formula & symmetry & system & method & remark & surface energy [J/m²] \\
\hline
NaMnTiTe4 & Pm & (102) surface & r²SCAN & - & 0.23 \\
Ni3Pd4 & C2/m & (001) surface & r²SCAN & - & 1.87 \\
SnZnCu₂Te₂Se₂ (111̄) & C2, No. 5 & - & r²SCAN & - & 0.40 \\
orthorhombic magnesium metasilicate perovskite (120) & - & - & r²SCAN & - & 1.14 \\
Hf₆N (0001) & P3̄1m, No. 162 & - & r²SCAN & - & 2.16 \\
GaPd₃Sc₂ (0001) & P3̄m1, No. 164 & - & r²SCAN & - & 1.41 \\
AgMnInTe3 & Cm & (40-1) surface & r²SCAN & may be polar & 0.37 \\
SrSeO4 & P21/c & (010) surface & r²SCAN & - & 0.38 \\